Calculated properties

formula, space group, functional, remark, maximum zone-center phonon frequency (no LO-TO splitting) [cm-1]
ruthenium nickel silicide RuNi₂Si₆, Immm, PET-OMat-S (machine-learned potential), without LO-TO splitting, 375